Simulation summary

MgO (Fm-3m), B on Mg's site next to a vacancy of O, charge +3 by r²SCAN (remark: such values missed their lab check, which had only other elements; the frozen core may make Mg's shifts 10 to 20% too large) → initial-state Mg 2p core-level binding-energy shift relative to the perfect crystal, averaged over 2 atoms 2.4 Å from the defect center 1.67 eV, initial-state Mg 2p core-level binding energy shift relative to the pristine crystal, averaged over 2 atoms at 2.9 Å from the defect center (lower value of 2 inequivalent site types at that distance) 1.10 eV, initial-state Mg 2p core-level shift (CLS, binding-energy scale) from pristine bulk for one atom in the shell 2.9 Å from the defect center, higher in value of the shell's 2 site classes 1.42 eV, initial-state Mg 2p ΔBE referenced to the defect-free host (1 atom, distance to defect center 3.6 Å, algebraic minimum over 2 nonequivalent sites at that distance) 1.25 eV, Mg 2p BE(defective) − BE(pristine), initial state only, 2-atom mean for the higher-valued of 2 kinds of site at 3.6 Å from the defect centre 1.37 eV